DFT results

titanium(III) nitride (Fm-3m), in shear on (001) along [110], other stresses relaxed by DFT-r2SCAN -> strain perpendicular to the slip plane at a shear strain of 1.4% 0.0 %, strain perpendicular to the slip plane at a shear strain of 3.5% 0.0 %, strain perpendicular to the slip plane at a shear strain of 7% 0.1 %, strain perpendicular to the slip plane at a shear strain of 10.5% 0.3 %, strain perpendicular to the slip plane at a shear strain of 14% 0.6 %, strain perpendicular to the slip plane at a shear strain of 17.5% 1.2 %
Zr2NiP (P21/m), r2SCAN structure, axes b < a < c by r²SCAN + Boltzmann transport with a constant mean free path (remark: this method missed its lab check; the bands' parts of the mean Hall coefficient nearly cancel, so unequal scattering could change even its sign; so anisotropic that a polycrystal's value can lie far from the mean) -> ordinary Hall coefficient R0 in the weak-field limit at 295 K, averaged over directions (negative for electron-like carriers) 0.174 ×10⁻¹⁰ m³/C
Be-doped tetragonal (P42/nmc) ZrO2 with Be on 6.25% of cation sites and compensating vacancies on 3.12% of O sites, stress-free, one quasi-random Zr30Be2O62 cell by DFT-HSE06 (remark: not checked against measurements; the tetragonal cell is distorted, and is tetragonal only on average) -> average high-frequency dielectric constant ε∞ 4.52
a-Si3N4 with 4.3 NH2/nm² and 4.3 NH/nm², reaction [C6H4N3]* + MoCl5 → Cl* + [C6H4N3]MoCl4 at a full inhibitor layer of benzotriazole (bound by benzotriazole + NH2* → C6H4N3* + NH3; 3.4 per nm²), less one molecule per cell,, 1.16 nm² cell by r²SCAN+rVV10 (remark: one patch of a glass that a learned potential made; the slab has a lower form) -> reacting Mo-N distance at the transition state 3.07 angstrom, reacting Cl-Si distance at the transition state 2.31 angstrom, reacting Mo-Cl distance at the transition state 2.46 angstrom, reacting N-Si distance at the transition state 2.49 angstrom
gas-phase reaction SiBr2 → SiBr + Br by PBE0-D3(BJ) -> BDE at 298 K 358.7 kJ/mol, entropy of reaction, ΔS_rxn (T = 298 K, P = 1 bar) 117 J/(mol K)
Ge4Se3S (P-1), C interstitial (C_i), an ordered alloy by r²SCAN+rVV10 (remark: the spin is unsure; a lower state may be missing) -> on-site magnetic moment of C in the -1 charge state, integrated over the PAW sphere 0.09 μB
the aqueous cleavage of the Ge-Ge bond of Ge(OH)3-GeH3 (a cluster model of germanium) by water, 3 further explicit waters, in pure water, associative path by ωB97M-V/SMD//B3LYP-D4 (remark: this method missed its lab check) -> electronic energy of the post-reactive complex measured from the reactants at infinite separation -25.0 kJ/mol
NH adlayer on Si-terminated C54-TiSi2(111), 1.36 nm² cell by r²SCAN+rVV10//rev-vdW-DF2 (remark: not checked against measurements; lies above a mixture of thinner and denser layers in rev-vdW-DF2) -> integral formation energy per adsorbate at 6.6 nm⁻², NH3(g)/H2(g) references -0.49 eV